Computed values

| crystal | theory | remark | ΔG_rxn at 700 K and 1 bar [kJ mol⁻¹] |
|---|---|---|---|
| gas-phase reaction [W(OMe)5]2 → 2 W(OMe)5 | ωB97M-V//PBE0-D3(BJ) | not checked against measurements; a ground state's spin is unsure | -3 |